DFT results

CCSD(T)//ωB97X-D3(BJ) predicts that the gas-phase ion-pair formation e⁻ + InEtCl → InEt⁺ + Cl⁻ + e⁻ (remark: not checked against measurements) has a thermodynamic threshold (T = 0 K) of 6.28 eV. r2SCAN-D4//ωB97X-D3(BJ) gives the gas-phase dissociative electron attachment e⁻ + Si(SiH3)Cl2 → SiCl2 + SiH3⁻ (remark: not checked against measurements) a thermodynamic threshold (T = 0 K) of 0.41 eV. CCSD(T)//ωB97X-D3(BJ) predicts that the reaction InF2(OH)(g) + e⁻ → InF(OH)⁺(g) + F⁻(g) + e⁻ (remark: not checked against measurements) has a thermodynamic threshold (T = 0 K) of 9.52 eV. CCSD(T)//ωB97X-D3(BJ) predicts that the gas-phase dissociative ionization e⁻ + InMe(SiMe3) → In(SiMe3)⁺ + CH3 + 2 e⁻ (remark: not checked against measurements) has a thermodynamic threshold (T = 0 K) of 7.76 eV. CCSD(T)//ωB97X-D3(BJ) gives the gas-phase dissociative electron attachment e⁻ + NHtBu → tBu + NH⁻ (parent molecule: tert-butylaminyl radical) (remark: not checked against measurements) a thermodynamic threshold (T = 0 K) of 2.99 eV. r2SCAN-D4//ωB97X-D3(BJ) gives the gas-phase dissociative electron attachment e⁻ + PH2(OiPr) → PH(OiPr) + H⁻ (remark: not checked against measurements) a thermodynamic threshold (T = 0 K) of 2.43 eV. PBE0-D3(BJ)//ωB97X-D3(BJ) predicts that the gas-phase dissociative electron attachment e⁻ + tBuOH → OtBu + H⁻ (parent molecule: tert-butanol) (remark: not checked against measurements) has a thermodynamic threshold (T = 0 K) of 3.71 eV. ωB97M-V//ωB97X-D3(BJ) gives the gas-phase dissociative electron attachment e⁻ + GeMe3(OH) → GeMe3 + OH⁻ (remark: not checked against measurements) a thermodynamic threshold (T = 0 K) of 2.84 eV. CCSD(T)//ωB97X-D3(BJ) gives the gas-phase dissociative electron attachment e⁻ + AlH3(NMe3) → AlH2(NMe3)⁻ + H (remark: not checked against measurements) a thermodynamic threshold (T = 0 K) of 3.51 eV. PBE0-D3(BJ)//ωB97X-D3(BJ) predicts that the gas-phase ion-pair formation e⁻ + MoO(OMe)2 → MoO(OMe)⁻ + OCH3⁺ (rearranged) + e⁻ (remark: not checked against measurements; a ground state's spin is unsure) has a thermodynamic threshold (T = 0 K) of 10.14 eV. PBE0-D3(BJ)//ωB97X-D3(BJ) predicts that the gas-phase EI fragmentation pathway TaO2H + e⁻ → Ta(O)H + O⁺ + 2e⁻ (remark: not checked against measurements; a ground state's spin is unsure) has a thermodynamic threshold (T = 0 K) of 20.86 eV. ωB97M-V//ωB97X-D3(BJ) predicts that dissociative electron capture by gaseous CBrI to give CBr⁻ and atomic iodine (remark: not checked against measurements) has a thermodynamic threshold (T = 0 K) of 0.46 eV. ωB97M-V//ωB97X-D3(BJ) gives free-electron attachment to gas-phase Zr(NH2) producing the atomic zirconium anion and neutral NH2 (remark: not checked against measurements; a ground state's spin is unsure; an atom's spin-orbit lowering may be too small) a thermodynamic threshold (T = 0 K) of 3.67 eV. B2GP-PLYP-D3(BJ)//ωB97X-D3(BJ) gives the gas-phase dissociative electron attachment e⁻ + AlMe2(OSiH3) → AlMe(OSiH3) + CH3⁻ (remark: not checked against measurements) a thermodynamic threshold (T = 0 K) of 3.49 eV. r2SCAN-D4//ωB97X-D3(BJ) predicts that the gas-phase dissociative ionization e⁻ + i-C4H10 → iPr⁺ + CH3 + 2 e⁻ (parent molecule: isobutane) has a thermodynamic threshold (T = 0 K) of 10.70 eV. ωB97M-V//ωB97X-D3(BJ) predicts that the gas-phase dissociative ionization e⁻ + HfCpCl2 → HfCl2⁺ + Cp + 2 e⁻ (remark: not checked against measurements) has a thermodynamic threshold (T = 0 K) of 12.21 eV. ωB97M-V//ωB97X-D3(BJ) predicts that the gas-phase dissociative electron attachment e⁻ + MoCp(OMe) → MoCp + OCH3⁻ (remark: not checked against measurements) has a thermodynamic threshold (T = 0 K) of 3.38 eV. PBE0-D3(BJ)//ωB97X-D3(BJ) gives the gas-phase dissociative ionization e⁻ + TaMe4 → TaMe3 + CH3⁺ + 2 e⁻ (remark: not checked against measurements; a structure keeps a stray imaginary mode; a ground state's spin is unsure) a thermodynamic threshold (T = 0 K) of 13.06 eV. B2GP-PLYP-D3(BJ)//ωB97X-D3(BJ) gives the dissociation of an isolated YBr2 molecule into YBr and Br⁻ upon capture of a free electron (remark: not checked against measurements) a thermodynamic threshold (T = 0 K) of 1.14 eV. CCSD(T)//ωB97X-D3(BJ) predicts that the gas-phase EI fragmentation pathway NiFCl + e⁻ → NiCl + F⁺ + 2e⁻ (remark: not checked against measurements) has a thermodynamic threshold (T = 0 K) of 22.21 eV. r2SCAN-D4//ωB97X-D3(BJ) gives the ionizing electron–Re(OH)3 collision producing Re(OH)2 + OH⁺ + 2e in the gas phase (remark: not checked against measurements; includes a large, rough spin-orbit shift; a ground state's spin is unsure) a thermodynamic threshold (T = 0 K) of 17.36 eV. r2SCAN-D4//ωB97X-D3(BJ) gives the gas-phase dissociative ionization e⁻ + HNMe2 → NHMe⁺ (rearranged) + CH3 + 2 e⁻ (parent molecule: dimethylamine) a thermodynamic threshold (T = 0 K) of 9.25 eV. PBE0-D3(BJ)//ωB97X-D3(BJ) gives the gas-phase dissociative electron attachment e⁻ + SbO2Br → SbO2⁻ + Br (remark: not checked against measurements) a thermodynamic threshold (T = 0 K) of -1.34 eV. ωB97M-V//ωB97X-D3(BJ) gives the gas-phase dissociative ionization e⁻ + MoCl4(OtBu) → MoCl3(OtBu)⁺ + Cl + 2 e⁻ (remark: not checked against measurements) a thermodynamic threshold (T = 0 K) of 10.19 eV. r2SCAN-D4//ωB97X-D3(BJ) predicts that the gas-phase dissociative electron attachment e⁻ + GeH3(NHMe) → GeH2(NHMe)⁻ + H (remark: not checked against measurements) has a thermodynamic threshold (T = 0 K) of 1.86 eV. CCSD(T)//ωB97X-D3(BJ) predicts that the gas-phase dissociative ionization e⁻ + TeH(OSiMe3) → Te(OSiMe3) + H⁺ + 2 e⁻ (remark: not checked against measurements) has a thermodynamic threshold (T = 0 K) of 16.20 eV. r2SCAN-D4//ωB97X-D3(BJ) predicts that dissociative electron capture by gaseous IrF6 to give IrF5⁻ and atomic fluorine (remark: not checked against measurements; includes a large, rough spin-orbit shift) has a thermodynamic threshold (T = 0 K) of -0.73 eV. B2GP-PLYP-D3(BJ)//ωB97X-D3(BJ) gives the dissociation of an isolated ReOCl2 molecule into ReOCl and Cl⁻ upon capture of a free electron (remark: not checked against measurements) a thermodynamic threshold (T = 0 K) of 0.88 eV. B2GP-PLYP-D3(BJ)//ωB97X-D3(BJ) gives the gas-phase ion-pair formation e⁻ + Hf(SiMe3)Cl3 → Hf(SiMe3)Cl2⁺ (rearranged) + Cl⁻ + e⁻ (remark: not checked against measurements) a thermodynamic threshold (T = 0 K) of 8.11 eV. r2SCAN-D4//ωB97X-D3(BJ) predicts that the gas-phase dissociative ionization e⁻ + ZrCp(NH2) → ZrCp⁺ + NH2 + 2 e⁻ (remark: not checked against measurements) has a thermodynamic threshold (T = 0 K) of 9.71 eV. B2GP-PLYP-D3(BJ)//ωB97X-D3(BJ) gives the gas-phase dissociative electron attachment e⁻ + Si(vinyl)Cl2 → Si(vinyl)Cl + Cl⁻ (remark: not checked against measurements) a thermodynamic threshold (T = 0 K) of -0.28 eV. PBE0-D3(BJ)//ωB97X-D3(BJ) predicts that the reaction BiOF(g) + e⁻ → BiO⁺(g) + F⁻(g) + e⁻ (remark: not checked against measurements) has a thermodynamic threshold (T = 0 K) of 8.88 eV.